Simulation summary

methylated a-SiO2 representing SiOCH, with surface densities of 2.8 nm⁻² for Si-CH3 and 1.4 nm⁻² for OH, inhibitor layer of trimethoxy(phenyl)silane (bound by SiPh(OMe)3 + H* → SiC8H11O2* + CH4O), 1.45 nm² cell
functional: r2SCAN+rVV10
remark: this method missed its lab check on layers' densities and losses; another form might fill its gaps; one patch of a glass that a learned potential made; the slab may have a lower form; this layer may not form
saturation coverage (until sites run out or further molecules gain over 0.5 eV less than the first): 0.7 molecules per nm²

bare W(110), inhibitor layer of pyridine (bound by pyridine → C5H4N* + ½ H2), 1.48 nm² cell
functional: r2SCAN+rVV10
remark: this method missed its lab check on layers' densities and losses
saturation coverage (until sites run out or further molecules gain over 2.0 eV less than the first): 4.7 molecules per nm²

clean TiN(100), inhibitor layer of ethanethiol (bound by EtSH → C2H5S* + ½ H2), 1.78 nm² cell
functional: rev-vdW-DF2//r2SCAN+rVV10
remark: r2SCAN+rVV10 missed its lab check on layers' densities and losses
saturation coverage (until sites run out or further molecules gain over 0.6 eV less than the first): 5.0 molecules per nm²

clean Mo(110), inhibitor layer of octylphosphonic acid (bound by OctPO3H2 → PC8H18O3* + ½ H2), 1.54 nm² cell
functional: rev-vdW-DF2//r2SCAN+rVV10
remark: r2SCAN+rVV10 missed its lab check on layers' densities and losses
saturation coverage (until sites run out or further molecules gain over 2.0 eV less than the first): 5.9 molecules per nm²

clean Cu(111), inhibitor layer of 1-octanethiol (bound by OctSH → C8H17S* + ½ H2), 1.48 nm² cell
functional: r2SCAN+rVV10
remark: this method missed its lab check on layers' densities and losses
saturation coverage (until sites run out or further molecules gain over 1.4 eV less than the first): 6.1 molecules per nm²

amorphous Al2O3 surface with an OH density of 7.2 nm⁻², inhibitor layer of N,N-dimethylaniline (bound by PhNMe2 → PhNMe2*), 1.11 nm² cell
functional: HSE06-D3(BJ)//r2SCAN+rVV10
remark: r2SCAN+rVV10 missed its lab check on layers' densities and losses; another form might fill its gaps; one patch of a glass that a learned potential made; the slab has a lower form; this layer may not form
saturation coverage (until sites run out or further molecules gain over 0.5 eV less than the first): 0.9 molecules per nm²

amorphous Si3N4 film surface with NH2 and NH site densities of 4.3 and 4.3 nm⁻², respectively, inhibitor layer of butylamine (bound by BuNH2 → C4H11N*), 1.16 nm² cell
functional: rev-vdW-DF2//r2SCAN+rVV10
remark: r2SCAN+rVV10 missed its lab check on layers' densities and losses; another form might fill its gaps; one patch of a glass that a learned potential made; sensitive to the site; the slab has a lower form
saturation coverage (until sites run out or further molecules gain over 0.5 eV less than the first): 1.7 molecules per nm²

amorphous HfO2 surface with an OH density of 6.7 nm⁻², inhibitor layer of acetic acid (bound by AcOH + OH* → C2H3O2* + H2O), 1.19 nm² cell
functional: rev-vdW-DF2//r2SCAN+rVV10
remark: r2SCAN+rVV10 missed its lab check on layers' densities and losses; one patch of a glass that a learned potential made
saturation coverage (until sites run out or further molecules gain over 1.0 eV less than the first): 6.7 molecules per nm²